Simulation summary

At the HSE06 hybrid DFT level, aluminum vacancy (V_Al) in the vicinity of the Al2O3/Al0.25Ga0.75N(0001) interface (interface 1: Ga-polar Al0.25Ga0.75N(0001) against Al2O3, site 3.4 Å into Al0.25Ga0.75N with 4 N neighbours) (remark: one site in one model; shallow levels aren't counted; the defect moves or rebonds away from this site; a broken-symmetry spin state) shows a thermodynamically stable charge state for EF at the Al0.25Ga0.75N valence band maximum of 4 e and a lowest-energy charge state with the Fermi level at the Al0.25Ga0.75N CBM of -3 e.

At the HSE06 hybrid DFT level, a Ga vacancy near the interface of SiO2 on the polar faces of Al0.25Ga0.75N (0.8 Å into the Al0.25Ga0.75N from interface 1, the metal face, (0001), of Al0.25Ga0.75N against SiO2, at a site bonded to 3 N + 1 O) (remark: one site in one model; shallow levels aren't counted; the defect moves or rebonds away from this site; includes a wider rearrangement of the stack) shows a thermodynamically stable charge state for EF at the Al0.25Ga0.75N valence band maximum of 3 e and a lowest-energy charge state with the Fermi level at the Al0.25Ga0.75N CBM of -3 e.